According to optB88-vdW//r²SCAN+rVV10, the reaction [C2H3O2]* + MoO2Cl2 → Cl* + [C2H3O2]MoO2Cl* at a full inhibitor layer of acetic acid (bound by AcOH + OH* → C2H3O2* + H2O; 3.9 per nm²) on a-Ta₂O₅ with a surface OH coverage of 4.7 per nm² (1.27 nm² cell) (remark: not checked against measurements; in the adsorbed product the ligand only bridges to the surface; one patch of a glass that a learned potential made; the reference layer relaxed to a lower form; the slab has a lower form) has an E(adsorbed products) − E(separated reactants) of -0.77 eV.

At the harmonic free energies on r²SCAN+rVV10//rev-vdW-DF2 level, the (110) facet of CoSi₂, Co/Si-terminated, with adsorbed CO (1.21 nm² cell) (remark: not checked against measurements; rough, and ignores reactions) shows a θeq at 200 °C and 10 Pa CO of 4.9 per nm², a θeq at 300 °C and 10 Pa CO of 4.9 per nm² and a θeq at 400 °C and 10 Pa CO of 4.9 per nm².

At the r²SCAN+rVV10 level, the etch step (*Ge)2(*GeCl)GeCl + H2O(g) → (*Ge)2GeCl(OH) + *GeHCl (H2O breaking the Ge-Ge dimer bond) on Ge(100)-(2×1), with one Cl on each dimer atom (1.28 nm² cell) (remark: this method missed its lab check on barriers) shows an activation energy from the adsorbed state of 1.27 eV, a transition-state energy minus the sum of the isolated reactant energies of 0.86 eV, a reverse activation energy of 0.31 eV and an overall activation energy (maximum energy increase from any state to any subsequent state) of 1.27 eV.

At the RPBE//r²SCAN+rVV10 level, the reaction O-Hf(NEtMe)3* + MeNH2 → O-Hf(NHMe)(NEtMe)2* + HNEtMe (co-reactant's ligand exchange; following O-H* + Hf(NEtMe)4 → O-Hf(NEtMe)3* + HNEtMe; the grafted Hf is bonded to one O and one OH of the surface) on OH-terminated α-cristobalite SiO₂(101), 4.9 single SiOH/nm² (1.63 nm² cell) (remark: not checked against measurements; includes a rearrangement after desorption; other bonds change too) shows an energy of desorption of the gaseous product of -1.23 eV.

According to PBE0-D3(BJ)/SMD//B3LYP-D4 with no outer waters and a literature proton hydration energy, the aqueous half-reaction [VCl(H2O)5]²⁺ + e⁻ ⇌ [VCl(H2O)5]⁺ (remark: the same calculation in ωB97M-V/SMD missed its lab check; the method's mean absolute error on like measurements is 0.38 V) has a standard reduction potential vs. SHE of 0.28 V.

At the ωB97M-V/SMD//B3LYP-D4 with 12 explicit outer waters level, [Cu(C₃H₄N₂)(H₂O)₅]²⁺ = [Cu(C₃H₄N₂)(OH)(H₂O)₃]⁺ + H₂O + H⁺ (aqueous) (ligand, in any protonation state: pyrazole) (remark: this method missed its lab check; the method's mean absolute error on like measurements is 1.6 log units) shows an ionisation constant pKa at 25 °C of 5.2 and a ΔG°_rxn(25 °C) of 29.9 kJ mol⁻¹.

According to transition-state theory on r²SCAN+rVV10, the reaction N-H* + SiH3(NiPr2) → N-SiH3* + HNiPr2 (first ligand exchange) on NH₂- and H-covered AlN(101̄0), each outermost Al bearing one NH₂ and each outermost N one H (0.93 nm² cell) (remark: this method missed its lab check on barriers; a higher saddle may lie on the way) has a log10(k/s⁻¹) from the adsorbed state at 100 °C of 1.2, a log10(k/s⁻¹) from the adsorbed state at 200 °C of 3.3, a log10(k/s⁻¹) from the adsorbed state at 300 °C of 4.6 and a log10(k/s⁻¹) from the adsorbed state at 400 °C of 5.5.

At the rev-vdW-DF2 level, the reaction Al(acac)(CH3)* → Al(acac)* + CH3* on Cu(111) (acac: acetylacetonate) shows an Al-C separation at the saddle point for the dissociating bond of 2.98 Å, a magnitude of the imaginary frequency at the transition state in the rigid-slab approximation of 77 cm⁻¹, a net Bader charge of the adsorbate at the transition state of 0.59 e and a zero-point energy correction to the forward activation energy of -0.02 eV.

According to ωB97X-D3(BJ), the TS for the abstraction GaF₃ + CH₃ → GaF₂ + CH₃F in the gas phase (doublet path) has an absolute value of the imaginary frequency of 900 cm⁻¹, a gallium–carbon interatomic distance for the additional bond joining the reactants of 3.57 Å, a Ga-C Mayer bond order (extra bond between the reactants) of 0.33, a q_Hirshfeld (first reactant fragment) of -0.19 e and a net spin population on the first reactant fragment of 0.53.

According to HSE06, t-HfO₂:Dy (P42/nmc) with 18.8% Dy on the cation sublattice and 4.69% charge-compensating V_O on the O sublattice (stress-free, one quasi-random Hf26Dy6O61 cell) (remark: not checked against measurements; the tetragonal cell is distorted, and is tetragonal only on average; nearer to cubic than to tetragonal) has a one third of the trace of the optical dielectric tensor of 4.31.

At the RPBE//r²SCAN+rVV10 level, the etch step CH3F(g) → CH3 (on 1 Si) + F (on 1 Si) (CH3F breaking its C-F bond) on bare Si(100) slab with p(2×2) buckled dimer rows (1.18 nm² cell) (remark: not checked against measurements) shows an adsorption energy before reaction (negative if bound) of 0.11 eV and a reaction energy ΔEr from the isolated reactants to the product of -3.09 eV.

According to rev-vdW-DF2, the reaction SiCl2OH* → SiClOH* + Cl* on Si-terminated tetragonal WSi2(112) (remark: the saddle is mainly another motion than the bond's breaking) has a Si-Cl separation at the saddle point for the dissociating bond of 2.22 Å, a magnitude of the imaginary frequency at the transition state in the rigid-slab approximation of 52 cm⁻¹, a net Bader charge of the adsorbate at the transition state of -0.41 e and a zero-point energy correction to the forward activation energy of 0.00 eV.